First-principles data

hybrid DFT (HSE06) run on K2ScSbTe3S (space group Pm) finished: calculated electronic band gap = 1.91 eV
hybrid DFT (HSE06) run on orthorhombic Pt4AgCu5 (space group Pmmm, no. 47) finished: calculated electronic band gap = 0.00 eV
HSEsol run on monoclinic Al2ZnSnN4 (space group Pm, no. 6), on the lattice of Sc2ZnSnN4 finished: calculated electronic band gap = 1.64 eV
HSE06+D3(BJ) run on rhombohedral InGaSSe (space group R3m, no. 160) finished: calculated electronic band gap = 1.45 eV